Simulation summary

- Sr₃Ni in P6₃22: DFT-LDA (remark: doubtful: the average over energy may be far from the value at the Fermi level itself, and can even change the other way) density of states within about 0.4 eV of the Fermi level 0.660 states/eV per atom
- Nb₂MoCu in P4/mmm, point defect Mo_Nb[0], 32 atoms/cell: HISS density of states within about 0.4 eV of the Fermi level 0.590 states/eV per atom
- Y₆BiSe₅ in C2/m, point defect Bᵢ[0], 36 atoms/cell: DFT-LDA density of states within about 0.4 eV of the Fermi level 0.435 states/eV per atom
- ZrMoSe₃Te in P3m1: DFT-LDA density of states within about 0.4 eV of the Fermi level 0.439 states/eV per atom
- Ag₅Cu₆Al in Cm, point defect V_Cu[0] (site 5 of 6), 36 atoms/cell: r2SCAN meta-GGA density of states within about 0.4 eV of the Fermi level 0.281 states/eV per atom
- MgCu2-type lanthanum dialuminide: rev-vdW-DF2 density of states within about 0.4 eV of the Fermi level 0.581 states/eV per atom
- Mn₃Ga₄ in R3̄m: HISS density of states within about 0.4 eV of the Fermi level 0.278 states/eV per atom, spin polarisation near the Fermi level -16.94 %, largest spin moment on one atom 3.869 μB
- Sc₃Sb₂S in P3̄m1, point defect V_S[0], 24 atoms/cell: DFT (PBEsol) density of states within about 0.4 eV of the Fermi level 0.426 states/eV per atom
- WRh₅ in Amm2, point defect V_Rh[0] (site 2 of 5), 36 atoms/cell: HSE06 hybrid DFT density of states within about 0.4 eV of the Fermi level 0.773 states/eV per atom
- orthorhombic PtSi in Pnma, Sn substituting for Pt, 1 in 16: r2SCAN meta-GGA density of states within about 0.4 eV of the Fermi level 0.279 states/eV per atom
- Ti2TaFe in P4/mmm, neutral Ta-on-Fe antisite, 32-atom cell: r²SCAN+rVV10 density of states within about 0.4 eV of the Fermi level 0.852 states/eV per atom
- Mg4La5Ag in P4/mmm, Li substituting for Ag, 1 in 4: r2SCAN meta-GGA density of states within about 0.4 eV of the Fermi level 1.004 states/eV per atom